crystal & space group & case & method & result \\
\hline
hexagonal sodium phosphide & P6$_{3}$/mmc, no. 194 & n-type carriers & HSE06 with spin–orbit coupling & thermopower S with 1e+18 carriers/cm³ at 300 K -240 uV/K; thermopower S with 1e+19 carriers/cm³ at 300 K -86 uV/K; thermopower S with 1e+20 carriers/cm³ at 300 K -24 uV/K \\
scheelite strontium tungstate & - & n-type carriers & HSE06 with spin–orbit coupling & thermopower S with 1e+18 carriers/cm³ at 300 K -661 uV/K; thermopower S with 1e+19 carriers/cm³ at 300 K -463 uV/K; thermopower S with 1e+20 carriers/cm³ at 300 K -270 uV/K; thermopower S with 1e+21 carriers/cm³ at 300 K -116 uV/K \\